compound  space group  functional  remark  energy of formation [eV/atom]
Mn3FeC4  Pmm2  HSE06  doubtful: the cell isn't fully relaxed  0.66
Au5 Pd3 Rh1  Imm2  MACE-MPA-0 (machine-learned potential)  -  0.00
Bi1 Hg2 In1 Sr1  C2/m  HSE06  doubtful: it includes the strain energy of another functional's geometry  -0.39
Ca4 Co1 Mg2 Rh3  C2  HSE06  doubtful  -0.38
Ag7 Au2 Ga2  C2/m  r²SCAN  doubtful: it includes the strain energy of another functional's geometry  -0.02
La1 Lu2 N6 Y3  C2  r²SCAN  -  -1.88
Mg3Rh2Zn4  C2/m  r²SCAN  -  -0.35
Ag3 As1 S4  Pmn2₁  MS0  doubtful: it includes the strain energy of another functional's geometry  -0.08
Ag1 Sr2  C2/m  rev-vdW-DF2  doubtful: it includes the strain energy of another functional's geometry  -0.21
Hf1 Se2 Sn1 Te2  C2/m  GGA-PBEsol  -  -0.62
PrB4  P4/mbm  rMS-RPBEl  doubtful: it includes the strain energy of another functional's geometry  -0.63
Ge1 Ir1 La1 N1  P4/nmm  GGA-PBEsol  -  -0.94
Hf4 N4 V1  I4/m  PET-OMat-S (machine-learned potential)  -  -1.51
CoPt2Ni  R-3m  GGA-PBEsol  -  -0.04
Ba3 Cu4 O8 Sr1  Cm  r²SCAN  doubtful: it includes the strain energy of another functional's geometry  -1.89
Nb2 S1 Se2 Sn2 Te5  Cm  PET-OMat-S (machine-learned potential)  doubtful: it includes the strain energy of another functional's geometry  -0.36
Hf1 Se2 Ta1 Te2  Cm  HSE06+D3(BJ)  doubtful: it includes the strain energy of another functional's geometry  -0.89
HgGa4P4Se  R3m  HSE06  -  -0.45
Au3 Cu2  C2/m  BEEF-vdW  doubtful: it includes the strain energy of another functional's geometry  0.01
Mg1 O8 Sn5 Zn2  Pmm2  r²SCAN  doubtful: it includes the strain energy of another functional's geometry  -1.45
Zr4Ag3Pd5Sn4  P-43m  HSE06  -  -0.63
Li2PbGeS2Se2  P2  AM05  doubtful: it includes the strain energy of another functional's geometry  -0.74
Al4 Cu3 Pt5 Ru2  Amm2  r²SCAN+SOC  doubtful: it includes the strain energy of another functional's geometry  -0.28
O1 Se3 Si2  C2/m  r²SCAN+D3(BJ)  -  -0.95
Al4 Mg1 Sr1  P6/mmm  vdW-DF2  -  -0.24
Tl4InBr5  I4/m  HSE06  -  -0.93
Ta2 W1  I4/mmm  r²SCAN+SOC  -  -0.07
ZrPtIn  F-43m  SG4  doubtful: it includes the strain energy of another functional's geometry  -0.69
O3 Si1 Sn1  Cmcm  MACE-MPA-0+D3(BJ) (machine-learned potential)  -  -2.10
ordered AlP₀.₈Sb₀.₂  Cm  GGA-PBEsol  -  -0.45
Sn2TiPtS4Te4  Cm  GGA-PBEsol  -  -0.46
ordered BaSe₀.₂₅Te₀.₇₅  Cmmm  LAK  -  -2.07